{"compound": "C6H9N3S2", "space_group": "P2_1", "system": "pressure: 0.5 GPa", "method": "HSE06+D3(BJ)", "theoretical bandgap energy [eV]": 2.65}
{"compound": "Cd6S2Se3Te", "space_group": "Pm", "system": "-0.8% uniaxial strain along [001]", "method": "r²SCAN", "theoretical bandgap energy [eV]": 0.84}
{"compound": "Hf4VS8Te2", "space_group": "P3m1", "method": "HSE06", "theoretical bandgap energy [eV]": 0.00}
{"compound": "AlCo2Cu5", "space_group": "C2/m", "method": "r²SCAN", "theoretical bandgap energy [eV]": 0.00}